## BeCdS4Zn2 [I-42m, #121], P-on-S substitution (PS)
the study of a defect (r²SCAN+rVV10, along one configuration coordinate) results
room-temperature width of the acceptor's emission band: 0.35 eV
defect's Huang-Rhys factor: 9.9

## Cu4S4Ti [P-43m, #215], P-on-S substitution (PS)
the study of a defect (r²SCAN, along one configuration coordinate) results
room-temperature width of the acceptor's emission band: 0.13 eV

## Ca3P2 [C2/m, #12], Na-on-Ca substitution (NaCa)
the study of a defect (r²SCAN, along one configuration coordinate) results
room-temperature width of the acceptor's emission band: 0.37 eV
defect's Huang-Rhys factor: 15.9

## Cs2HfS4 [Pbca, #61], P-on-S substitution (PS)
the study of a defect (r²SCAN+rVV10, along one configuration coordinate) results
room-temperature width of the acceptor's emission band: 0.39 eV
defect's Huang-Rhys factor: 15.8

## Al2CuLiS4 [Pc, #7], Ni-on-Cu substitution (NiCu)
the study of a defect (r²SCAN, along one configuration coordinate) results
room-temperature width of the acceptor's emission band: 0.34 eV
defect's Huang-Rhys factor: 7.1

## AlAsMgS4Zn3 [P1, #1], P-on-S substitution (PS)
the study of a defect (r²SCAN, along one configuration coordinate) results
room-temperature width of the acceptor's emission band: 0.36 eV
defect's Huang-Rhys factor: 11.9

## ZnBeS2 [Pna21], P on S's site
the study of a defect (r²SCAN, along one configuration coordinate) results
room-temperature width of the acceptor's emission band: 0.41 eV
defect's Huang-Rhys factor: 9.8

## wurtzite SZn [P63mc, #186], P-on-S substitution (PS)
the study of a defect (r²SCAN, along one configuration coordinate) results
room-temperature width of the acceptor's emission band: 0.28 eV
defect's Huang-Rhys factor: 7.5

## Be2Cl4S2Si [Ibam, #72], Al-on-Si substitution (AlSi)
the study of a defect (r²SCAN+rVV10, along one configuration coordinate) results
remark: relaxed again to a volume 9% smaller than its try's
room-temperature width of the acceptor's emission band: 0.44 eV
defect's Huang-Rhys factor: 12.5

## BaPbSe2 [Fd-3m, #227], K-on-Ba substitution (KBa)
the study of a defect (r²SCAN, along one configuration coordinate) results
room-temperature width of the acceptor's emission band: 0.37 eV
defect's Huang-Rhys factor: 31.3

## BaSe2Sr3Te2 [R-3m, #166], Rb-on-Sr substitution (RbSr)
the study of a defect (r²SCAN, along one configuration coordinate) results
room-temperature width of the acceptor's emission band: 0.33 eV
defect's Huang-Rhys factor: 24.1

## Be2Te3Zn [P61, #169], Sb-on-Te substitution (SbTe)
the study of a defect (r²SCAN+rVV10, along one configuration coordinate) results
room-temperature width of the acceptor's emission band: 0.28 eV
defect's Huang-Rhys factor: 4.5